{"formula": "free-standing wurtzite (P6_3mc) AlN(0001) slab with 3 cation layers", "case": "2×2 cell, with 1 × (N³⁻ added on the positive face and N³⁻ taken off on the negative face) per 33 Å² cell", "xc": "r2SCAN+rVV10", "remark": "not checked against measurements", "surface stress along the cell's 6.20 Å edge (positive if tensile) [N/m]": -0.72, "surface stress perpendicular to the cell's 6.20 Å edge (positive if tensile) [N/m]": -0.72, "magnitude of the shear surface stress along the cell's 6.20 Å edge [N/m]": 0.00}